Calculated properties

At the HSE06 level, aluminum incorporated on the germanium sublattice (Al_{Ge}) in quartz-type germanium(IV) oxide (charge 0, spin 1/2, about C1 symmetry, nucleus: Ge with 4 O at 1.72 to 1.75 Å, 3.97 Å from the atom with the most spin) (remark: HSE06, which gave the structure, may spread the hole too far) shows a quadrupole coupling eQVzz/h of ⁷³Ge of 16.8 MHz, a field-gradient asymmetry η of 0.53, a net spin on the atom (in its Voronoi cell) of -0.001 electrons, a net s spin on the atom (in its PAW sphere) of -0.001 electrons, a net p spin on the atom (in its PAW sphere) of -0.002 electrons and a net d spin on the atom (in its PAW sphere) of 0.002 electrons.